Simulation summary

Compound & Symmetry & System & Method & Result \\
\hline
CsLiTiF$_{6}$ & P312 & (11$\bar{2}$0) surface, 10.6 Å thin film & HSE06 & average nearest-neighbor distance 1.941 angstrom; z$_{max}$ − z$_{min}$ of the slab's atomic positions 11.37 angstrom; closest atom–atom distance 1.697 angstrom \\
Au$_{2}$Ga$_{5}$ & - & slab model of the (001) surface, around 10 Å in thickness, indices relative to the ordered structure's axes, outermost Au exchanged for Hg & PBEsol & average nearest-neighbor distance 2.609 angstrom; thickness excluding van der Waals radii 8.302 angstrom; substituent–host nearest-neighbor distance in the film 2.680 angstrom \\
BaLa2Zn3 & P4/mmm & (110) surface, 10.7 Å film & r2SCAN & average nearest-neighbor distance 3.153 angstrom; z$_{max}$ − z$_{min}$ of the slab's atomic positions 8.963 angstrom; closest atom–atom distance 2.975 angstrom \\
LaPdAuSn$_{2}$ & P2$_{1}$/m & (010) surface, 6.9 Å thin film & r2SCAN & average nearest-neighbor distance 2.783 angstrom; z$_{max}$ − z$_{min}$ of the slab's atomic positions 5.190 angstrom; closest atom–atom distance 2.596 angstrom \\
TiRu$_{5}$Si$_{4}$ & P4/mmm & (101) surface, 11.5 Å thin film & r2SCAN & average nearest-neighbor distance 2.439 angstrom; z$_{max}$ − z$_{min}$ of the slab's atomic positions 10.71 angstrom; closest atom–atom distance 2.352 angstrom \\
PtCoGe & P3m1 & (11$\bar{2}$0) surface, 8.1 Å thin film & PBEsol & average nearest-neighbor distance 2.394 angstrom; z$_{max}$ − z$_{min}$ of the slab's atomic positions 6.969 angstrom; closest atom–atom distance 2.312 angstrom \\
Nb$_{4}$WSi$_{3}$ & I4/mcm & (100) surface, 9.9 Å thin film & r2SCAN & average nearest-neighbor distance 2.581 angstrom; z$_{max}$ − z$_{min}$ of the slab's atomic positions 9.055 angstrom; closest atom–atom distance 2.528 angstrom \\
Hf2PtSe4Te2 & Cm & sheet, 2 layers & HSE06+D3 & average nearest-neighbor distance 2.606 angstrom; thickness excluding van der Waals radii 9.931 angstrom; mean interlayer spacing ⟨d⟩ 6.461 angstrom \\
Fr$_{2}$NbSeBr$_{5}$ & I4mm & (100) surface, 11.3 Å thin film & HSE06 & average nearest-neighbor distance 2.810 angstrom; z$_{max}$ − z$_{min}$ of the slab's atomic positions 11.38 angstrom; closest atom–atom distance 2.300 angstrom \\
CuGe2As3 & Cc & (010) surface, 11.9 Å film & r2SCAN & average nearest-neighbor distance 2.361 angstrom; z$_{max}$ − z$_{min}$ of the slab's atomic positions 10.21 angstrom; closest atom–atom distance 2.317 angstrom \\
RbScO$_{2}$ & I$\bar{4}$2d & (110) surface, 4.2 Å thin film & HSE06 & average nearest-neighbor distance 2.094 angstrom; z$_{max}$ − z$_{min}$ of the slab's atomic positions 2.649 angstrom; closest atom–atom distance 1.823 angstrom \\
V2Sn3Se10 & C2/m & sheet, 2 layers & r²SCAN+D3(BJ) & average nearest-neighbor distance 2.580 angstrom; thickness excluding van der Waals radii 9.481 angstrom; mean interlayer spacing ⟨d⟩ 6.018 angstrom \\
Mn$_{2}$Te$_{3}$ & P6$_{3}$/mcm & (10$\bar{1}$1) surface, 4.0 Å thin film & PBEsol & average nearest-neighbor distance 2.582 angstrom; z$_{max}$ − z$_{min}$ of the slab's atomic positions 3.578 angstrom; closest atom–atom distance 2.564 angstrom \\
InAlPAs & Pmn21 & (100) surface, 8.2 Å film & r2SCAN & average nearest-neighbor distance 2.411 angstrom; z$_{max}$ − z$_{min}$ of the slab's atomic positions 6.644 angstrom; closest atom–atom distance 2.313 angstrom \\
Y4PdCu2Zn & - & (11-20) film, about 7 Å thick ({110} on the underlying cubic axes), with Li for the outermost Cu & PBEsol & average nearest-neighbor distance 2.913 angstrom; thickness excluding van der Waals radii 6.227 angstrom; substituent–host nearest-neighbor distance in the film 3.079 angstrom \\
Ta$_{7}$Mo & R$\bar{3}$m & (11$\bar{2}$0) surface, 6.9 Å thin film & r2SCAN & average nearest-neighbor distance 2.756 angstrom; z$_{max}$ − z$_{min}$ of the slab's atomic positions 4.585 angstrom; closest atom–atom distance 2.726 angstrom \\